{"formula": "rhombohedral BaSiF6 (barium hexafluorosilicate)", "sg": "#166", "xc": "GGA-PBEsol", "remark": "without LO-TO splitting", "highest optical phonon frequency at Γ [cm^-1]": 699}